crystal & symmetry & case & method & remark & E_surf [J m⁻²] \\
\hline
(010) RhAsS surface & Pca2_1 & 11.5 Å slab & HISS & doubtful: it includes the strain energy of another functional's geometry & 1.69 \\